r2SCAN+D3(BJ) run on SbSeI [P63mc] finished: calculated bandgap energy = 1.41 eV; vs experiment: SbSeI (Pnma): band gap 1.66 eV (indirect)
r2SCAN+SOC run on LaNiAs2 [P4/nmm, #129], -1% biaxial strain in the (001) plane finished: calculated bandgap energy = 0.00 eV
HSE06@PBE run on MgZnSSe [R3m, #160], +2% biaxial strain in the (10-10) plane, other dimensions held finished: calculated bandgap energy = 2.73 eV
HISS run on MnCoPd2Ni2 [P2/m, #10], +1.5% uniaxial strain along [010], other dimensions held (remark: doubtful: it relaxed to a cell whose proportions differ from the given one's by over 8%) finished: calculated bandgap energy = 0.00 eV
vdW-DF3-opt1 run on Ca2NiN2 [C2/m, #12], +0.5% uniaxial strain along [010] finished: calculated bandgap energy = 0.00 eV
HSE12s run on Ti2Cu3Ru [Cmmm, #65] finished: calculated bandgap energy = 0.00 eV
HSE run on MgAl2O4 [R3m], -2.4% uniaxial strain along [11-20] finished: calculated bandgap energy = 6.66 eV
mBEEF run on CaOsFeO6 [P-31m, #162], on the lattice of BaOsFeO6 finished: calculated bandgap energy = 0.00 eV